Computed values

| Compound | Space group | Theory | N(E) within ~0.4 eV of E<sub>F</sub> [states/eV per atom] |
|---|---|---|---|
| C15 TaV<sub>2</sub> | Fd-3m | r²SCAN-L | 1.484 |